[HSE06] Na3SbS4 in I-43m: theoretical band gap E_g = 3.11 eV
[r²SCAN] BeK₄O₄Zn in I222, temperature: 300: r2SCAN Boltzmann-transport lattice thermal conductivity κ_l along the best-conducting direction at room temperature = 2.25 W/m-K, minimum principal component of κ_ph(300 K) from the BTE at the r²SCAN level = 1.12 W/m-K, κ_L,max/κ_L,min at room temperature (r2SCAN, BTE) = 2.01, isotope-pure κ_ph at room temperature, averaged over directions (BTE, r2SCAN) = 1.74 W/m-K, ⟨Γ/ω⟩ (phonon BTE, r2SCAN, 300 K) = 4.7 %, phonon mean free path at 50% cumulative lattice thermal conductivity at room temperature (BTE, r2SCAN) = 7.3 nm
[r²SCAN] Ca3GeSe2S2 in Cm: volume per atom = 24.7 A^3/atom
[r²SCAN+D4] BHO₂ in Cmc2₁: net magnetic moment μ = 0.00 μB/atom
[r²SCAN+rVV10] Cu₂KS₂ in Pnma: volume per atom = 17.9 A^3/atom
[strained cells' levels (r²SCAN, without spin-orbit coupling)] BeN₄P₂ in Fd-3m, temperature: 300, bands: hse06, carriers: electrons, doping: 19: electron DP constant = 6.7 eV
[r²SCAN] Ag₁₂Al₂Cd₃Mg₃ in R3: ΔE_f = -0.10 eV atom⁻¹
[r²SCAN] LiScSe2 in P3m1: ion-clamped dielectric constant = 6.22
[r²SCAN+rVV10] Ba₂Br₂O in Ibam, temperature: 300: r2SCAN Boltzmann-transport lattice thermal conductivity κ_l along the best-conducting direction at room temperature = 1.76 W/m-K, isotope-pure κ_ph at room temperature, averaged over directions (BTE, r2SCAN) = 1.17 W/m-K, four-phonon contribution to the total scattering rate of heat-carrying phonons at room temperature (BTE, r2SCAN) = 13 %, phonon mean free path at 50% cumulative lattice thermal conductivity at room temperature (BTE, r2SCAN) = 8.4 nm
[r²SCAN] 2H-NbSe₂: ΔE_f = -1.01 eV atom⁻¹
[r²SCAN] Cu₃P₇Si₄ in Imm2: volume per atom = 17.7 A^3/atom
[r²SCAN] AcLa₂NpO₈ in Cmcm: theoretical direct gap E_g^dir = 1.12 eV
[r²SCAN] filled skutterudite CeFe4P12 in Im-3: four-phonon contribution to the total scattering rate of heat-carrying phonons at room temperature (BTE, r2SCAN) = 4 %
[r²SCAN+rVV10] Na2AuSb in Cmcm: theoretical Kane energy E_P of the lowest direct interband transition = 0.82 eV
[vdW-DF-cx] BaCdS₂ in Cmc2₁: net magnetic moment μ = 0.00 μB/atom
[r²SCANh] CuGeO₇Tb₃ in P6₃: ρ = 8.29 g/cc